{"compound": "BiGaO3", "space_group": "R3c", "method": "r²SCAN", "effective mass of holes in the a–b plane [m₀]": 1.9, "m*h,∥c [m₀]": 2.7}